DFT results

monoclinic CrCoB8 in P2/m, no. 10 by r2SCAN => heat of formation -0.2 eV/atom
triclinic Lu7InNb8O31 in P1, no. 1 by r2SCAN => heat of formation -3.3 eV/atom
tetragonal CuZn2InSe4 in I-42m, no. 121 by r2SCAN => heat of formation -0.7 eV/atom
rhombohedral Ca3CdZnAs2S2 in R-3m, no. 166 by r2SCAN+rVV10 => heat of formation -1.5 eV/atom